DFT-PBEsol predicts that In3Al2PSb4 [R3m] (+1% biaxial strain in the (0001) plane) has a ΔE vs. the undeformed cell of 1.941 meV per atom and an avg. in-plane stress (+ = tension) of 1.008 GPa. DFT-PBEsol gives trigonal NbTaSi2C4 [P3m1, no. 156] (-4.5% biaxial strain in the (10-10) plane, other dimensions held) a ΔE vs. the undeformed cell of 84.53 meV per atom and an avg. in-plane stress (+ = tension) of -27.18 GPa. PET-OMat-S (machine-learned potential) predicts that double perovskite WCa3O6 (-1.2% biaxial strain in the (100) plane) has a ΔE vs. the undeformed cell of 2.677 meV per atom and an avg. in-plane stress (+ = tension) of -2.736 GPa. DFT-PBEsol predicts that monoclinic PdCsBr3 [C2/m, no. 12] (+3% biaxial strain in the (100) plane) has a ΔE vs. the undeformed cell of 2.071 meV per atom and an avg. in-plane stress (+ = tension) of 0.287 GPa. PBEsol+D3 predicts that Al3PSb2 [Imm2] (+1.5% biaxial strain in the (001) plane) has a ΔE vs. the undeformed cell of 3.216 meV per atom and an avg. in-plane stress (+ = tension) of 1.299 GPa. DFT-PBEsol gives hexagonal-diamond Ge (+1% uniaxial strain along [1-100]) a ΔE vs. the undeformed cell of 0.885 meV per atom and a σ (uniaxial, tension positive) of 1.184 GPa. PET-MAD-S 1.6+D3(BJ) (machine-learned potential) gives rhombohedral GaIn3Te2Se2 [R3m, no. 160] (+0.75% shear strain between [1-100] and [11-20]) a ΔE vs. the undeformed cell of 0.075 meV per atom and a shear stress τ of 0.135 GPa. PET-OMAD-S (machine-learned potential) predicts that orthorhombic HfO2 [Pca21, no. 29] (+0.5% uniaxial strain along [100]) has a ΔE vs. the undeformed cell of 0.254 meV per atom and a σ (uniaxial, tension positive) of 1.534 GPa. MACE-MPA-0 (machine-learned potential) gives hexagonal SnNi3 (-1.2% uniaxial strain along [1-100]) a ΔE vs. the undeformed cell of 1.029 meV per atom and a σ (uniaxial, tension positive) of -2.139 GPa. rVV10 predicts that tetragonal BiYO2I2 [P4mm, no. 99] (+2% biaxial strain in the (001) plane) has a ΔE vs. the undeformed cell of 7.618 meV per atom and an avg. in-plane stress (+ = tension) of 2.396 GPa. DFT-r2SCAN gives rhombohedral ScTlF6 [R-3, no. 148] (+3.6% uniaxial strain along [0001], other dimensions held) a ΔE vs. the undeformed cell of 3.685 meV per atom and a σ (uniaxial, tension positive) of 2.164 GPa. DFT-PBEsol predicts that rhombohedral Zn4MgSe2Te3 [R3m, no. 160] (+2% uniaxial strain along [1-100]) has a ΔE vs. the undeformed cell of 1.989 meV per atom and a σ (uniaxial, tension positive) of 1.205 GPa. MACE-MPA-0 (machine-learned potential) gives cubic perovskite CsYbCl3 [Pm-3m] (+1.6% uniaxial strain along [110]) a ΔE vs. the undeformed cell of 0.921 meV per atom and a σ (uniaxial, tension positive) of 0.570 GPa. DFT-PBEsol predicts that TiSi2C3 [P3m1] (-2% uniaxial strain along [0001]) has a ΔE vs. the undeformed cell of 5.605 meV per atom and a σ (uniaxial, tension positive) of -7.884 GPa. DFT-PBEsol gives triclinic CaGe2O5 [P-1, no. 2] (+1% biaxial strain in the (100) plane) a ΔE vs. the undeformed cell of 1.987 meV per atom and an avg. in-plane stress (+ = tension) of 2.767 GPa. MACE-MPA-0 (machine-learned potential) gives 3R β-CuCNS [R3m, no. 160] (-1% uniaxial strain along [11-20]) a ΔE vs. the undeformed cell of 0.151 meV per atom and a σ (uniaxial, tension positive) of -0.275 GPa. PBEsol+U predicts that wurtzite ZnO [P63mc, no. 186] (-2% biaxial strain in the (10-10) plane) has a ΔE vs. the undeformed cell of 6.392 meV per atom and an avg. in-plane stress (+ = tension) of -4.379 GPa. PET-OMat-S (machine-learned potential) gives delafossite CoPtO2 (+3% biaxial strain in the (10-10) plane, other dimensions held) a ΔE vs. the undeformed cell of 30.27 meV per atom and an avg. in-plane stress (+ = tension) of 14.37 GPa. PET-OMAD-S (machine-learned potential) gives ZB InP (+3.6% shear strain between [110] and [001]) a ΔE vs. the undeformed cell of 4.501 meV per atom and a shear stress τ of 1.552 GPa. DFT-r2SCAN predicts that orthorhombic AlGaPSb [Pmm2, no. 25] (+2% biaxial strain in the (010) plane) has a ΔE vs. the undeformed cell of 8.623 meV per atom and an avg. in-plane stress (+ = tension) of 2.782 GPa. DFT-PBEsol gives KTaO3 [Pm-3m] (+0.75% biaxial strain in the (110) plane) a ΔE vs. the undeformed cell of 1.631 meV per atom and an avg. in-plane stress (+ = tension) of 2.957 GPa. GFN1-xTB (tight binding) gives Ga5AlP4As2 [P3m1] (+2% uniaxial strain along [11-20], other dimensions held) a ΔE vs. the undeformed cell of 2.534 meV per atom and a σ (uniaxial, tension positive) of 1.677 GPa. DFT-r2SCAN gives orthorhombic ZnBeSeTe [Pmm2, no. 25] (+1.2% uniaxial strain along [001]) a ΔE vs. the undeformed cell of 0.661 meV per atom and a σ (uniaxial, tension positive) of 0.813 GPa. N12 gives In5AlAs6 [P3m1] (-2.25% uniaxial strain along [1-100]) a ΔE vs. the undeformed cell of 3.270 meV per atom and a σ (uniaxial, tension positive) of -1.731 GPa. DFT-PBEsol predicts that rhombohedral LaBaNO [R3m, no. 160] (+1.5% biaxial strain in the (10-10) plane, other dimensions held) has a ΔE vs. the undeformed cell of 5.131 meV per atom and an avg. in-plane stress (+ = tension) of 2.908 GPa. DFT-r2SCAN predicts that Mg5ZnO6 [P-6m2] (+1% biaxial strain in the (11-20) plane) has a ΔE vs. the undeformed cell of 1.172 meV per atom and an avg. in-plane stress (+ = tension) of 1.954 GPa. optB88-vdW predicts that CsKH2S2 [Pm] (+1% biaxial strain in the (100) plane) has a ΔE vs. the undeformed cell of 0.487 meV per atom and an avg. in-plane stress (+ = tension) of 0.265 GPa. PET-OMat-S (machine-learned potential) gives ZrTi2Pt3Si3 [P3m1] (+2% biaxial strain in the (0001) plane, other dimensions held) a ΔE vs. the undeformed cell of 15.55 meV per atom and an avg. in-plane stress (+ = tension) of 6.727 GPa. PET-MAD-S 1.6 (machine-learned potential) gives ScGa2AlN4 [Cmmm] (+1% biaxial strain in the (010) plane) a ΔE vs. the undeformed cell of 2.403 meV per atom and an avg. in-plane stress (+ = tension) of 3.937 GPa. DFT-PBEsol gives CdGa2O4 [P-42m] (+1.2% biaxial strain in the (001) plane) a ΔE vs. the undeformed cell of 1.734 meV per atom and an avg. in-plane stress (+ = tension) of 1.630 GPa. DFT-r2SCAN predicts that rhombohedral In4ZnCdO8 [R3m, no. 160] (+0.8% biaxial strain in the (0001) plane) has a ΔE vs. the undeformed cell of 1.365 meV per atom and an avg. in-plane stress (+ = tension) of 2.048 GPa. PET-MAD-S 1.6 (machine-learned potential) predicts that monoclinic Ba2N2Br [C2/c, no. 15] (-2.4% uniaxial strain along [100]) has a ΔE vs. the undeformed cell of 1.835 meV per atom and a σ (uniaxial, tension positive) of -0.957 GPa.